[LDA] orthorhombic Al₃P₂As (Imm2, #44) (remark: doubtful): electron band mass = 0.31 m₀
[r2SCAN+D3(BJ)-ATM] monoclinic SnSiGe₄N₈ (Pm, #6): electron band mass = 0.27 m₀
[MVS] rhombohedral K₂LuTlI₆ (R3, #146): electron band mass = 0.75 m₀
[AK13] orthorhombic NaHSe (Amm2, #38): electron band mass = 0.80 m₀
[LDA] tetragonal Cu₂InAlS₄ (I-42m, #121): electron band mass = 0.12 m₀
[r²SCAN] rhombohedral ZnAl₂SnO₆ (R3, #146): electron band mass = 0.35 m₀
[r2SCAN+D3(BJ)] triclinic Tl₄H₄Te₃Se (P1, #1) (remark: doubtful): electron band mass = 0.25 m₀
[r²SCAN] tetragonal Cs₄TlI₄Cl (I4, #79) (remark: doubtful): electron band mass = 1.40 m₀
[LDA] HgTl2PbBr4 (C2/m): electron band mass = 0.32 m₀
[r2SCAN+D3(BJ)-ATM] KBiSe2 (R3m): electron band mass = 0.20 m₀
[AM05] Ca3Hf2ZrN6 (C2/m) (remark: doubtful): electron band mass = 0.25 m₀
[BEEF-vdW] Fr3ScF6 (I4/m): electron band mass = 0.43 m₀
[r²SCAN] monoclinic CsRbNa₂BrCl₃ (Cm, #8): electron band mass = 0.42 m₀
[PBEsol] monoclinic MgHg₂Be₃S₆ (Cm, #8): electron band mass = 0.28 m₀
[TM] tetragonal RbLiMgSe₂ (I-4m2, #119): electron band mass = 0.25 m₀
[HSE06] MgTiTeO6 (P312): electron band mass = 0.70 m₀